Benchmark for SrSi2-type BaSi2

Lattice constant a. Calculations give 6.659 Å with DFT-PBEsol, 6.755 Å with DFT-PBE, 6.711 Å with hybrid DFT (HSE06) and 6.736 Å with DFT (r2SCAN). In the lab it is 6.715 Å (cubic SrSi2 type, metastable phase) and 6.715 Å (SrSi2 type).